amorphous InGaZnO4, In atom (bonded to 4 O and 1 H; to 5 O without the defect; 1.88 Å from the defect) at an O vacancy holding one H (charge +1; as H on metal; the missing O was bonded to 2 In and 1 Zn; nearest metals In at 2.1 Å, In at 2.1 Å, Zn at 2.3 Å, Ga at 2.9 Å and Zn at 3.1 Å) by DFT-r2SCAN (remark: not checked against measurements; a learned potential made the glass; the structure isn't a minimum in HSE06; without the cell's charged background, about 0.2 eV higher per unit of positive charge; with the core hole its sign may differ) -> initial-state In 1s core-level shift (CLS) from the mean In binding energy in the defect-free film 0.37 eV, initial-state chemical shift of the In 1s XPS binding energy from the same atom's defect-free value 0.66 eV
amorphous 2:1:1 indium-gallium-zinc oxide, In atom (bonded to 5 O; 2.70 Å from the defect) at an O vacancy (charge +2; the missing O was bonded to 2 In and 2 Zn; nearest metals Zn at 1.8 Å, Zn at 2.1 Å, In at 2.3 Å, In at 2.7 Å and Ga at 3.3 Å) by DFT-r2SCAN (remark: not checked against measurements; a learned potential made the glass; includes a lasting rearrangement of the glass; without the cell's charged background, about 0.2 eV higher per unit of positive charge; with the core hole its sign may differ) -> initial-state In 1s core-level shift (CLS) from the mean In binding energy in the defect-free film 0.02 eV, initial-state chemical shift of the In 1s XPS binding energy from the same atom's defect-free value -0.12 eV